First-principles data

| compound | system | theory | remark | transition-state energy relative to the adsorbed reactant [eV] | apparent activation energy relative to the gas-phase reactant [eV] |
|---|---|---|---|---|---|
| Ru(0001): Zn(C2H5)(acac)* -> Zn(C2H5)* + acac* | acac: acetylacetonate | optB88-vdW//rev-vdW-DF2 | the same calculation in rev-vdW-DF2 missed its lab check | 0.09 | -2.38 |